Calculated properties

Task: estimate the G0W0@ωB97X-D3(BJ)//ωB97X-D3(BJ) result for gaseous GaH(OtBu) (name: (tert-butoxo)hydridogallium) (remark: not checked against measurements).
Answer: BE of occupied level 19 (levels counted from the highest, degeneracies grouped) 26.1 eV, BE of occupied level 20 (levels counted from the highest, degeneracies grouped) 26.3 eV and BE of occupied level 21 (levels counted from the highest, degeneracies grouped) 30.1 eV

Q: What does G0W0@ωB97X-D3(BJ)//ωB97X-D3(BJ) give for gaseous SiCpCl2 (name: dichloro(cyclopentadienyl)silicon) (remark: not checked against measurements)?
A: The BE of occupied level 19 (levels counted from the highest, degeneracies grouped) is 18.2 eV, the BE of occupied level 20 (levels counted from the highest, degeneracies grouped) is 18.6 eV, the BE of occupied level 21 (levels counted from the highest, degeneracies grouped) is 22.7 eV, the BE of occupied level 22 (levels counted from the highest, degeneracies grouped) is 22.9 eV, the BE of occupied level 23 (levels counted from the highest, degeneracies grouped) is 25.1 eV and the BE of occupied level 24 (levels counted from the highest, degeneracies grouped) is 25.8 eV.

Q: What does G0W0@ωB97X-D3(BJ)//ωB97X-D3(BJ) give for gaseous Rh(chd) (name: (1,3-cyclohexadiene)rhodium) (remark: not checked against measurements)?
A: The BE of occupied level 19 (levels counted from the highest, degeneracies grouped) is 19.2 eV, the BE of occupied level 20 (levels counted from the highest, degeneracies grouped) is 19.9 eV, the BE of occupied level 21 (levels counted from the highest, degeneracies grouped) is 23.1 eV, the BE of occupied level 22 (levels counted from the highest, degeneracies grouped) is 23.6 eV and the BE of occupied level 23 (levels counted from the highest, degeneracies grouped) is 25.9 eV.

Task: estimate the G0W0@ωB97X-D3(BJ)//ωB97X-D3(BJ) result for gaseous WO2(NMe2) (name: (dimethylamido)dioxotungsten) (remark: not checked against measurements).
Answer: BE of occupied level 19 (levels counted from the highest, degeneracies grouped) 28.7 eV

Q: What does G0W0@ωB97X-D3(BJ)//ωB97X-D3(BJ) give for gaseous Fe(dmbd) (name: (2,3-dimethylbutadiene)iron) (remark: not checked against measurements)?
A: The BE of occupied level 19 (levels counted from the highest, degeneracies grouped) is 13.8 eV, the BE of occupied level 20 (levels counted from the highest, degeneracies grouped) is 13.9 eV, the BE of occupied level 21 (levels counted from the highest, degeneracies grouped) is 14.0 eV, the BE of occupied level 22 (levels counted from the highest, degeneracies grouped) is 14.8 eV, the BE of occupied level 23 (levels counted from the highest, degeneracies grouped) is 15.1 eV and the BE of occupied level 24 (levels counted from the highest, degeneracies grouped) is 15.1 eV.

Q: What does G0W0@ωB97X-D3(BJ)//ωB97X-D3(BJ) give for gaseous RuH(iPr-amd)(CO)2 (name: dicarbonyl(N,N'-diisopropylacetamidinato)hydridoruthenium) (remark: not checked against measurements)?
A: The BE of occupied level 19 (levels counted from the highest, degeneracies grouped) is 15.6 eV, the BE of occupied level 20 (levels counted from the highest, degeneracies grouped) is 16.2 eV, the BE of occupied level 21 (levels counted from the highest, degeneracies grouped) is 16.8 eV, the BE of occupied level 22 (levels counted from the highest, degeneracies grouped) is 17.4 eV, the BE of occupied level 23 (levels counted from the highest, degeneracies grouped) is 18.5 eV and the BE of occupied level 24 (levels counted from the highest, degeneracies grouped) is 18.7 eV.

Task: estimate the G0W0@ωB97X-D3(BJ)//ωB97X-D3(BJ) result for gaseous VH(OEt)3 (name: triethoxohydridovanadium) (remark: not checked against measurements).
Answer: BE of occupied level 19 (levels counted from the highest, degeneracies grouped) 23.9 eV and BE of occupied level 20 (levels counted from the highest, degeneracies grouped) 30.1 eV

Task: estimate the G0W0@ωB97X-D3(BJ)//ωB97X-D3(BJ) result for gaseous TaCl3(OtBu) (name: (tert-butoxo)trichlorotantalum) (remark: not checked against measurements).
Answer: BE of occupied level 19 (levels counted from the highest, degeneracies grouped) 23.1 eV, BE of occupied level 20 (levels counted from the highest, degeneracies grouped) 24.3 eV, BE of occupied level 21 (levels counted from the highest, degeneracies grouped) 24.5 eV, BE of occupied level 22 (levels counted from the highest, degeneracies grouped) 25.0 eV, BE of occupied level 23 (levels counted from the highest, degeneracies grouped) 25.1 eV and BE of occupied level 24 (levels counted from the highest, degeneracies grouped) 31.1 eV

Q: What does G0W0@ωB97X-D3(BJ)//ωB97X-D3(BJ) give for gaseous Rh(PF3)2 (name: bis(trifluorophosphine)rhodium) (remark: not checked against measurements)?
A: The BE of occupied level 19 (levels counted from the highest, degeneracies grouped) is 38.1 eV and the BE of occupied level 20 (levels counted from the highest, degeneracies grouped) is 39.6 eV.

Q: What does G0W0@ωB97X-D3(BJ)//ωB97X-D3(BJ) give for gaseous Ir(OAc)3 (name: tris(acetato)iridium) (remark: not checked against measurements)?
A: The BE of occupied level 19 (levels counted from the highest, degeneracies grouped) is 33.6 eV.

Q: What does G0W0@ωB97X-D3(BJ)//ωB97X-D3(BJ) give for gaseous Mo(NtBu)2(OH)2 (name: bis(tert-butylimido)dihydroxomolybdenum) (remark: not checked against measurements)?
A: The BE of occupied level 19 (levels counted from the highest, degeneracies grouped) is 22.8 eV, the BE of occupied level 20 (levels counted from the highest, degeneracies grouped) is 26.7 eV and the BE of occupied level 21 (levels counted from the highest, degeneracies grouped) is 29.7 eV.

Q: What does G0W0@ωB97X-D3(BJ)//ωB97X-D3(BJ) give for gaseous Co(acac)2 (name: bis(acetylacetonato)cobalt) (remark: not checked against measurements)?
A: The BE of occupied level 19 (levels counted from the highest, degeneracies grouped) is 13.2 eV, the BE of occupied level 20 (levels counted from the highest, degeneracies grouped) is 13.6 eV, the BE of occupied level 21 (levels counted from the highest, degeneracies grouped) is 13.7 eV, the BE of occupied level 22 (levels counted from the highest, degeneracies grouped) is 13.8 eV, the BE of occupied level 23 (levels counted from the highest, degeneracies grouped) is 14.1 eV and the BE of occupied level 24 (levels counted from the highest, degeneracies grouped) is 14.1 eV.

Q: What does G0W0@ωB97X-D3(BJ)//ωB97X-D3(BJ) give for gaseous Pt(acac) (name: (acetylacetonato)platinum) (remark: not checked against measurements)?
A: The BE of occupied level 19 (levels counted from the highest, degeneracies grouped) is 14.7 eV, the BE of occupied level 20 (levels counted from the highest, degeneracies grouped) is 14.8 eV, the BE of occupied level 21 (levels counted from the highest, degeneracies grouped) is 15.2 eV, the BE of occupied level 22 (levels counted from the highest, degeneracies grouped) is 16.2 eV, the BE of occupied level 23 (levels counted from the highest, degeneracies grouped) is 16.7 eV and the BE of occupied level 24 (levels counted from the highest, degeneracies grouped) is 17.8 eV.

Q: What does G0W0@ωB97X-D3(BJ)//ωB97X-D3(BJ) give for gaseous Co(NMe2)2 (name: bis(dimethylamido)cobalt) (remark: not checked against measurements)?
A: The BE of occupied level 19 (levels counted from the highest, degeneracies grouped) is 14.8 eV, the BE of occupied level 20 (levels counted from the highest, degeneracies grouped) is 14.9 eV, the BE of occupied level 21 (levels counted from the highest, degeneracies grouped) is 15.0 eV, the BE of occupied level 22 (levels counted from the highest, degeneracies grouped) is 15.1 eV, the BE of occupied level 23 (levels counted from the highest, degeneracies grouped) is 15.4 eV and the BE of occupied level 24 (levels counted from the highest, degeneracies grouped) is 15.7 eV.